Computed values

Crystal; Space group; Case; Method; Remark; Result
hydroxylated α-cristobalite SiO2(101) with 4.9 single silanols per nm²; -; reaction O-H* + Co(acac)2 → O-Co(acac)* + Hacac (first ligand exchange), 1.63 nm² cell; ωB97M-V//r2SCAN+rVV10; "not checked against measurements; a structure isn't fully relaxed"; "binding energy before reaction (negative if bound) -1.47 eV; net reaction energy including product desorption, from separated reactants to separated products 0.17 eV; E(separated products, best site found) − E(separated reactants) -0.12 eV; E_rxn with the gaseous product still adsorbed, relative to the separated reactants -1.01 eV"
zinc blende Ge0.5Si0.5; -; Pt_{i}, ordered model, neutral, 1e20 defects/cm³; PBEsol (partly with r2SCAN force constants) + T-matrix and Boltzmann transport; "the same calculation in r2SCAN missed its lab check; may not be converged in the phonon mesh; from a small supercell, whose images affect the defect strongly; the real, disordered material conducts heat much less well; rough, as an atom is too loosely held to be harmonic"; "suppression of the phonon thermal conductivity at 300 K 76 %; Δ(1/κ) at 300 K 29 m K/kW"
antiferrodistortive strontium titanate; -; Cu_{Ti}, net spin 2 μB at charge -1 and 1 μB at charge -2; HISS; "depends on the cell's size; may include a distortion of the host itself"; "mass-weighted structural difference ΔQ = (Σ m_i ΔR_i²)^½ between charge states -1 and -2 2.73 amu^½ Å; largest shift in atomic position between the relaxed -1 and -2 charge states 0.18 Å"
amorphous AlOF; -; ligand transfer F* + SOCl2 → Cl* + SOFCl, which hands Cl to a top Al atom (originally bonded to 4 F and 2 O), 1.39 nm² cell; transition-state theory on HSE06-D3(BJ)//r2SCAN+rVV10; "r2SCAN+rVV10 missed its lab check on barriers; a higher saddle may lie on the way; a lower path may exist; one site of one small amorphous model; the barrier may be largely the molecule's release from another site; the starting site has a lower form"; "log10 of the rate of passing over the activation barrier in s⁻¹ per available site, gas reactant at 1 Torr, 150 °C -8.0; log10 of the rate of passing over the activation barrier in s⁻¹ per available site, gas reactant at 1 Torr, 250 °C -6.5; log10 of the rate of passing over the activation barrier in s⁻¹ per available site, gas reactant at 1 Torr, 350 °C -5.4; log10 of the rate constant (s⁻¹) from the adsorbed state at 150 °C -6.6; log10 of the rate constant (s⁻¹) from the adsorbed state at 250 °C -2.9; log10 of the rate constant (s⁻¹) from the adsorbed state at 350 °C -0.5"
α-gallium nitride; -; As_{N}-As_{N}, net spin 0 μB at charge +2 and 1 μB at charge +1; HSE06; -; "mass-weighted structural difference ΔQ = (Σ m_i ΔR_i²)^½ between charge states +2 and +1 3.85 amu^½ Å; largest shift in atomic position between the relaxed +2 and +1 charge states 0.25 Å"
orthorhombic LuCu2; Imma; averaged over orientations, single crystal with fully diffuse surfaces; PBEsol + a Boltzmann size-effect model; "not checked against measurements; its bulk resistivity comes from a calculation that missed its lab check"; "resistivity of a 5 nm wide square wire at 295 K 46.4 uOhm cm; resistivity of a 10 nm wide square wire at 295 K 32.3 uOhm cm; resistivity of a 20 nm wide square wire at 295 K 25.2 uOhm cm; resistivity of a 50 nm wide square wire at 295 K 21.1 uOhm cm"
freestanding ZrO2 membrane with (210) faces and 8 cation layers, derived from the antipolar orthorhombic Pbca polymorph; -; indexed on a 10.1 × 5.3 × 5.1 Å cell, with 6 H2O taken up on each face per 74 Å² cell; r2SCAN+rVV10; not checked against measurements; "average M–OH bond length for surface OH coordinated to 3 cations 2.28 Å; average Bader charge of surface OH bonded to 3 cations -0.70 e; average metal–H2O bond length of surface μ_1-H2O 2.23 Å; average q_Bader of surface H2O bound to 1 cation -0.01 e"
C; Fd-3m; Cr on C's site, in its lowest form at each charge; r²SCAN; -; isotropic elastic dipole in charge state 0 (positive for lattice expansion) 28.2 eV
indium zinc oxide (amorphous, 1 In per 2 Zn); -; O atom (bonded to 1 In and 3 Zn at 1.95 to 2.18 Å), defect-free, quenched sample 5; r2SCAN with semicore states; "such values missed their lab check; a learned potential made the glass"; ¹⁷O quadrupolar coupling constant C_Q 2.01 MHz
H_i near the a-HfO2/a-Al2O3 interface; -; 1.0 Å into the amorphous Al2O3 from interface 1, bonded to 1 O at charge +1, bonded to 1 Al + 1 Hf at charge -1; TASK; "one site in one model; shallow levels aren't counted"; "stable charge state at the a-HfO2 VBM 1 e; stable charge state with the Fermi level at the conduction band minimum of a-HfO2 -1 e"
periclase (magnesium oxide); -; Ga_{Mg}-Li_{Mg}, charge +1, spin 1/2, about Cs symmetry, nucleus: Li with 6 O at 1.96 to 2.31 Å, part of the defect, 2.31 Å from the atom with the most spin; HSE06; HSE06, which gave the structure, may spread the hole too far; "⁷Li Fermi contact coupling A_iso -5.54 MHz; anisotropic ⁷Li hyperfine constant b (A∥ = a + 2b) 1.93 MHz; nuclear quadrupole coupling constant of lithium-7 -0.06 MHz; Voronoi atomic spin population ρ -0.001 electrons; local s-channel spin population (PAW-sphere projection) -0.001 electrons; p contribution to the site's PAW-sphere spin magnetisation -0.001 electrons"
gallium zinc oxide (amorphous, 2 Ga per 1 Zn); -; "O atom (neighbours Ga at 1.87 Å (which has 4 O), Ga at 1.93 Å (5 O), Zn at 1.94 Å (4 O); 2.36 Å from the defect) at interstitial H (charge -1; as H on metal; nearest metals Ga at 1.5 Å, Zn at 2.2 Å, Ga at 2.7 Å, Ga at 3.2 Å and Zn at 3.7 Å)"; LAK ΔSCF on r2SCAN geometries; "not checked against measurements; a learned potential made the glass; usually not the lowest form at this charge; without the cell's charged background, about 0.2 eV higher per unit of positive charge"; XPS chemical shift ΔE_b of the O 1s level relative to its mean in the defect-free film -0.51 eV